Computed values

monoclinic ZrO2, yttrium on the zirconium site next to hafnium on the zirconium site, charge +1, spin 1, about C1 symmetry, nucleus: Hf with 7 O at 2.04 to 2.26 Å, part of the defect, 3.83 Å from the atom with the most spin
functional: HSE
remark: the isotropic part lacks core polarization
principal component of A(¹⁷⁷Hf) with the smallest absolute value: 0.00 MHz
¹⁷⁷Hf A-tensor eigenvalue of intermediate magnitude: -0.05 MHz
largest-magnitude principal value of the ¹⁷⁷Hf hyperfine tensor: 0.10 MHz

HfZrO4 (Pc), tungsten on the hafnium site next to lanthanum on the zirconium site, polar orthorhombic phase, Hf and Zr in alternate (001) planes, charge -3, spin 1, about C1 symmetry, nucleus: Hf with 7 O at 2.06 to 2.24 Å, 3.34 Å from the atom with the most spin
functional: HSE
remark: hardly checked against measurements for such a metal; the isotropic part lacks core polarization
principal component of A(¹⁷⁷Hf) with the smallest absolute value: -1.56 MHz
¹⁷⁷Hf A-tensor eigenvalue of intermediate magnitude: -3.45 MHz
largest-magnitude principal value of the ¹⁷⁷Hf hyperfine tensor: -3.58 MHz

ferroelectric orthorhombic HfO2, titanium on the hafnium site next to carbon on the oxygen site, charge -1, spin 1/2, on the O site with 3 Hf at a mean 2.10 Å, about C1 symmetry, nucleus: Hf with 6 O at 2.03 to 2.29 Å and 1 C at 2.25 Å, 2.25 Å from the atom with the most spin
functional: HSE
remark: hardly checked against measurements for such a metal; this charge is never the stable one; the electron may be partly the host's own; the isotropic part lacks core polarization
principal component of A(¹⁷⁷Hf) with the smallest absolute value: -3.63 MHz
¹⁷⁷Hf A-tensor eigenvalue of intermediate magnitude: -6.92 MHz
largest-magnitude principal value of the ¹⁷⁷Hf hyperfine tensor: -7.26 MHz

α-Al2O3 (R-3c), Ca on Al's site next to Hf on Al's site, charge +2, spin 1, about C1 symmetry, nucleus: Hf with 6 O at 2.00 to 2.08 Å, part of the defect, 5.36 Å from the atom with the most spin
functional: HSE
remark: the isotropic part lacks core polarization
principal component of A(¹⁷⁷Hf) with the smallest absolute value: -0.14 MHz
¹⁷⁷Hf A-tensor eigenvalue of intermediate magnitude: -0.19 MHz
largest-magnitude principal value of the ¹⁷⁷Hf hyperfine tensor: -0.21 MHz